Computed values

crystal & symmetry & system & theory & remark & result \\
\hline
a-InGaZnO (In:Ga:Zn = 2:3:1) & - & random atom, defect-free & HSE06 ΔSCF on r²SCAN geometries & not checked against measurements; a learned potential made the glass & mean Zn 2p core-level binding-energy shift over 4 sites (relative to the Zn mean in the defect-free film) 0.17 eV; XPS binding-energy shift of Zn 2p from the zinc average in the defect-free film (lowest value among 4 sites) -0.06 eV; XPS binding-energy shift of Zn 2p from the zinc average in the defect-free film (highest value among 4 sites) 0.42 eV; 1-sigma scatter of the zinc 2p core-electron binding energy shift (ΔCEBE) across 4 sites 0.20 eV \\
amorphous Si$_{36}$N$_{22}$C$_{28}$H$_{54}$ (SiCN:H, [H] = 39 at.%) & - & reaction Si-N + HBr → Si-Br + H-N of one molecule with one Si-N bond, at one 1.76 Å bond picked for a low transition state, with the attacked Si bonded to 1 H, 1 N and 2 C, and the leaving N to 3 Si at angles of 112° and 128° to the bond, before the molecule comes & r²SCAN+rVV10 & the glass is a bond-switching model & Bader charge on the attacked Si atom 2.83 e; leaving N Bader charge -2.32 e \\
SiO$_{2}$/Si$_{3}$N$_{4}$ (model 2) & - & O atom (bonded to 2 Si at 1.68 to 1.69 Å with an angle of 116°; 2.1 Å into the amorphous Si3N4 from the interface) in a stack & HSE06 & one small model of the interface & q_O (IAO, ground state) -0.91 e \\
Fe(C$_{6}$H$_{5}$O$_{7}$)(H$_{2}$O)$_{3}$⁻ (aq) & - & octahedral, quintet, ligand bound by 1 alcohol OH and 2 carboxyl O, protonated at coordinated alcohol O; ligand, in any protonation state: citrate & ωB97M-V/SMD//B3LYP-D4 with no outer waters & - & Fe IAO atomic charge 1.41 e; intrinsic atomic orbital charge on the citrate ligand -2.66 e; IAO charge per coordinated H2O (avg.) 0.08 e; IAO partial charge of the most positively charged hydrogen atom 0.433 e; integrated spin density on Fe 3.77 \\
H-terminated Si(111) (one H per surface Si atom) & - & etch step (*Si)SiCl3 + H2O(g) → *SiH + SiCl3(OH)(g) (H2O breaking the last Si-Si back bond), 1.15 nm² cell & rev-vdW-DF2//r²SCAN+rVV10 & r2SCAN+rVV10 missed its lab check on barriers & intrinsic activation barrier (referenced to the adsorbed reactants) 1.75 eV; transition-state energy relative to the separated reactants 1.56 eV; energy barrier for the back reaction from the adsorbed product complex 2.33 eV; maximum energy increase from any state to any later state along the reaction path, counting desorption 1.75 eV \\
palladium monosilicide & Pnma, orthorhombic & chlorine displaced off-center from the palladium lattice site & r²SCAN + defect scattering theory & not checked against measurements & orientationally averaged specific residual resistivity (dilute limit) 31.8 μΩ cm per at.%; specific residual resistivity along the a axis (dilute limit) 19.5 μΩ cm per at.%; dρ_0,b/dc (c → 0) 37.3 μΩ cm per at.%; specific residual resistivity along the c axis (dilute limit) 38.6 μΩ cm per at.% \\
zinc-blende BP & F-43m & interstitial Li & DD-RSH-CAM + a hydrogenic model with r²SCAN's band mass & a lower state may be missing; this method missed its lab check & ε(1+/0) − E$_{v}$ 1.90 eV; E$_{c}$ − ε(1+/0) 0.06 eV \\
amorphous InGaZnO$_{4}$ & - & O atom (bonded to 2 In and 1 Ga; 3.74 Å from the defect) at interstitial H (charge -1; as H on metal; nearest metals Ga at 1.6 Å, In at 2.1 Å, In at 2.7 Å, Zn at 3.3 Å and In at 3.4 Å) & LAK on r²SCAN geometries & such values missed their lab check; a learned potential made the glass; usually not the lowest form at this charge & oxygen-17 quadrupolar coupling C_Q 5.28 MHz \\
atomistic model 2 of SiO$_{2}$ on the (001) surface of silicon & - & Si atom (bonded to 1 H at 1.65 Å, 1 O at 1.72 Å and 3 Si at 2.39 to 2.43 Å; bonded to the added H; 2.1 Å into the Si from the interface) at interstitial H (charge -1; 3.1 Å into the Si from the interface) in a stack & HSE06 ΔSCF & atoms' shifts narrowly missed their lab check; one small model of the interface; the frozen core made Si's shifts 12% too large in test molecules & Si 2p CLS vs. the average BE inside defect-free Si 0.27 eV \\
cubic diamond (carbon) & - & B in an interstitial position, charge +1 & PBEsol (partly with r²SCAN force constants) + T-matrix & not checked against measurements; from a small supercell, whose images affect the defect strongly & resonance frequency for phonon scattering 7.3 THz \\
ZrO2 & Pca21 & B on Zr's site & G0W0 from r²SCAN + r²SCAN relaxation energies & the carriers may be the host's own; a charge may not be stable; the host's gap may be too narrow; the carriers probably lie mostly on the host's atoms; not converged with the cell's size; not checked against measurements & ε(3+/2+) − E$_{v}$ 0.89 eV \\
pristine Pt(111) & - & one impact of a neutral 14.3 eV Xe atom, incident at 45° from the normal, on a line that passes 1.53 Å from Pt at the top and 1.54 Å from Pt at the top, slab at 0 K & r²SCAN molecular dynamics & one trajectory, not a mean & total kinetic energy of the atoms remaining at the end of the 335 fs trajectory 2.53 eV; increase in potential energy at the end of the 335 fs run 1.67 eV; final energy loss to the surrounding solid through damping after 335 fs 1.62 eV \\
reaction Ru(EtCp)(dmpd)* + O* → Ru(cyclo[C(CHCH3)CHCHCHCH])(dmpd)* + OH* on Ru(0001) precovered with 5.0 O per nm² & - & 1.59 nm² cell, dmpd: 2,4-dimethylpentadienyl & harmonic transition-state theory on r²SCAN+rVV10//rev-vdW-DF2 & the same calculation in rev-vdW-DF2 missed its lab check on clean surfaces' barriers; no saddle, and the path may rise further; may be too fast, as any rise to the separated fragments isn't counted & log10 k$_{fwd}$ (s⁻¹ per site, unit coverages) at 200 °C -1.1; log10 k$_{fwd}$ (s⁻¹ per site, unit coverages) at 300 °C 1.2; log10 k$_{fwd}$ (s⁻¹ per site, unit coverages) at 400 °C 2.9 \\
pristine Cu(111) & - & reaction Hf(OtBu)4 → C16H35HfO4* + H* (by C-H scission; Hf(OtBu)4 = tetrakis(tert-butoxo)hafnium) at a full inhibitor layer of acetic acid (bound by AcOH → C2H3O2* + ½ H2; 6.7 per nm²), less one molecule per cell,, 1.48 nm² cell & r²SCAN+rVV10 & the inhibitors move aside, over an unknown barrier & d(C–H) of the reacting pair at the TS 1.86 Å; d(H–Cu) of the reacting pair at the TS 1.57 Å; d(C–Cu) of the reacting pair at the TS 2.19 Å \\
hydroxyl-terminated α-Al$_{2}$O$_{3}$(0001), 15.3 bridging OH per nm² & - & reaction O-H* + O-SiH2I* → (O)2SiH2* + HI (later ligand exchange; following O-H* + SiH2I2 → O-SiH2I* + HI; the grafted Si is bonded to one O of the surface), 1.37 nm² cell & r²SCAN+rVV10 & other bonds change too & interatomic distance of the newly created Si-O bond in the reaction product 1.65 Å \\
titanium & P6$_{3}$/mmc, hexagonal & N interstitial migration, at the highest saddle for diffusion in three dimensions, N next to 6 Ti & r²SCAN & - & lower vibrational energy ħω of N perpendicular to the migration path (host atoms fixed) 44 meV; ħω of N (stiffer of two modes perpendicular to the path, fixed host) 73 meV \\
gaseous Cu(NEt2) & - & name: (diethylamido)copper & ωB97M-V//ωB97X-D3(BJ) & - & N 2p AO contribution to the ionized MO (vertical ionization) 70 %; H 1s AO contribution to the ionized MO (vertical ionization) 16 %; Cu 3d AO contribution to the ionized MO (vertical ionization) 6 %; √⟨r²⟩ of the orbital emptied upon vertical ionization 1.6 Å \\
one Sr atom on free-standing graphene with a divacancy whose 4 rim atoms are replaced by O & - & - & r²SCAN+rVV10 & this method missed its lab check & depth of the deepest binding site below the free-atom energy (positive if bound) 2.66 eV; ΔE at the most stable site vs. bulk Sr -0.68 eV; energy relative to an adatom on the pristine sheet at its deepest site -1.41 eV \\
gas-phase negative ion formation via e⁻ + CF$_{2}$I$_{2}$ → CF$_{2}$I⁻ + I & - & - & ωB97M-V//ωB97X-D3(BJ) & not checked against measurements & thermochemical onset at 0 K -0.58 eV \\
HfO$_{2}$ + 3.12 at.% Mg (cation basis), orthorhombic Pbca, antipolar, with 1.56% of O sites empty to balance the dopant charge & - & clamped to the polar phase's (001) plane at -1% biaxial strain, in its own lowest orientation, one quasi-random Hf31MgO63 cell & r²SCAN+rVV10 & not checked against measurements & total energy relative to the ferroelectric orthorhombic (Pca2_1) film -21.8 meV per formula unit \\
bare Co(0001) surface & - & C atom (bonded to 3 H and C) of intact adsorbed acetic acid, coverage 1.19 per nm² & r²SCAN on r²SCAN+rVV10 geometries & - & ground-state Bader charge of C -0.02 e \\
porous organosilicate glass (SiCOH) with a CH3:Si ratio of 2:3 (Si$_{27}$C$_{18}$O$_{45}$H$_{54}$ model) & - & reaction Si-O + H2O → Si-OH + H-O of one molecule with one Si-O bond, at one 1.63 Å bond picked as typical, with the attacked Si bonded to 3 O and 1 C, and the leaving O to 2 Si at an angle of 134° to the bond, with the molecule beside it, before it reacts & r²SCAN+rVV10 & the glass is a bond-switching model & Si–O distance (attacked atom to leaving atom) 1.63 Å; internuclear distance r between the attacked silicon and the oxygen of the attacking molecule 4.25 Å; interatomic distance between the reacting molecule's O and the migrating H 0.97 Å; distance of the transferred hydrogen atom from the leaving oxygen atom 5.10 Å \\
pristine Ir(111) & - & tricarbonyl(trimethylenemethane)ruthenium adsorbed, 1.02 nm² cell & r²SCAN+rVV10 & the adsorbed molecule has a nearly broken bond & closest C···Ir contact, C of the molecule to Ir of the surface 1.99 Å; closest Ru···Ir contact, Ru of the molecule to Ir of the surface 2.65 Å; adsorption-induced elongation of the molecule's longest-stretched Ru-C bond 76 %; Bader charge of the adsorbate -0.24 e \\
titanium mononitride & Fm$\bar{3}$m, cubic & N-site Fe, rich limits set by the pure elements or spontaneous vacancies, ignoring other compounds & RPBE on r²SCAN geometries & not checked against measurements & defect formation energy of dissolved Fe, Ti-rich chemical potentials, bulk Fe reference 3.87 eV; defect formation energy of dissolved Fe, N-rich chemical potentials, bulk Fe reference 5.63 eV \\
otherwise chlorine-terminated Si(001) 2x1 surface & - & reaction Cl* + H* → HCl(g) (recombinative desorption) at the two atoms of one dimer (Si-Cl and Ge-H), 2.36 nm² cell & transition-state theory on ωB97M-V//r²SCAN+rVV10 & r2SCAN+rVV10 missed its lab check on barriers; the products lie above the transition state & log10 of the rate constant in s⁻¹ at 400 °C -3.3; log10 of the rate constant in s⁻¹ at 600 °C 0.5; log10 of the rate constant in s⁻¹ at 800 °C 2.9; log10 of the rate constant in s⁻¹ at 1000 °C 4.6 \\
an isolated pair of neutral F and Ti atoms & - & lowest electronic state found, classical scattering by the repulsive part of the potential, by centre-of-mass energy & scalar-relativistic r²SCAN & not checked against measurements & momentum-transfer cross section at 100 eV 2.16 Å²; momentum-transfer cross section at 300 eV 1.25 Å²; momentum-transfer cross section at 1000 eV 0.615 Å²; momentum-transfer cross section at 3000 eV 0.255 Å² \\
initially clean AlN(10$\bar{1}$0) with 4.3 adsorbed HCl molecules per nm² & - & reaction HCl(g) → HCl(surface, split or whole), 0.93 nm² cell & rev-vdW-DF2//r²SCAN+rVV10 & not checked against measurements & mean differential reaction energy over the range from zero to this coverage -3.32 eV; mean energy of reaction for raising the coverage from 3.2 per nm² to this value -3.40 eV \\
polar orthorhombic (Pca21) ZrO2 with Y on 12.5% of the cation sites and Mo on 6.25% of the cation sites & - & stress-free, one quasi-random Zr26Y4Mo2O64 cell, single domain, axis 1 the long one and 3 along the polarization as counted from fluorite & HSE06 & not checked against measurements & second-order elastic constant C11 213 GPa; second-order elastic constant C22 328 GPa; second-order elastic constant C33 334 GPa; second-order elastic constant C23 96 GPa; second-order elastic constant C13 47 GPa; second-order elastic constant C12 72 GPa \\
clean (001) surface of C54-type TiSi$_{2}$ & - & reaction Ru(dmbd)(CO)3 → C9H9O3Ru* + H* (by C-H scission; Ru(dmbd)(CO)3 = tricarbonyl(2,3-dimethylbutadiene)ruthenium), 1.57 nm² cell & RPBE//r²SCAN+rVV10 & r2SCAN+rVV10 missed its lab check on barriers; other bonds change too; the slab has a lower form & ΔE‡ (from the adsorbed state) 1.53 eV; transition-state energy relative to the separated reactants 0.95 eV \\
the aqueous cleavage of the Zr-O bond of Zr(OH)3-OZr(OH)3 (a cluster model of ZrO2) by HF with H3O⁺ & - & 3 further explicit waters, etchant at 1 mol/L, its parts already together, a path on which the metal first binds the new group & ωB97M-V/SMD//B3LYP-D4 & this method missed its lab check; includes the metal's uptake of water; the metal may hold too few waters; forms with a further bridge, which can be much lower, were left out & electronic energy of the pre-reaction complex with respect to the separated reactants -219.9 kJ mol⁻¹; electronic energy of TS1 (Zr–F bond formation) relative to the isolated reactants -186.2 kJ mol⁻¹; electronic energy of the intermediate (bond intact, new non-water ligand on the metal) relative to separated reactants -264.2 kJ mol⁻¹; electronic energy change from the isolated reactants to transition state 2 (Zr-O bond dissociation) -205.3 kJ mol⁻¹; electronic energy of the post-reaction complex with respect to the separated reactants -216.6 kJ mol⁻¹ \\
α-arsenic selenide & - & Ru in an interstitial position, in the growth that favours it most, with chemical potentials relative to the elements of -1.39 eV for Ru & r²SCAN+rVV10 with HSE06 band edges & a lower state may be missing; not checked against measurements & formation energy E$_{f}$ of the defect with charge +3 for a Fermi level at the top of the valence band 1.01 eV; formation energy E$_{f}$ of the defect with charge +2 for a Fermi level at the top of the valence band 0.66 eV; formation energy E$_{f}$ of the defect with charge +1 for a Fermi level at the top of the valence band 1.54 eV; formation energy E$_{f}$ of the defect with charge 0 for a Fermi level at the top of the valence band 2.53 eV; formation energy E$_{f}$ of the defect with charge -1 for a Fermi level at the top of the valence band 3.74 eV; formation energy E$_{f}$ of the defect with charge -2 for a Fermi level at the top of the valence band 5.05 eV \\
gas-phase DEA pathway from W(CO)(NO) to the fragment anion NO⁻ and its neutral counterpart W(CO) & - & - & CCSD(T)//ωB97X-D3(BJ) & not checked against measurements; some of this molecule's thresholds have a large triples correction; spin-contaminated; a ground state's spin is unsure & thermochemical onset at 0 K 3.55 eV \\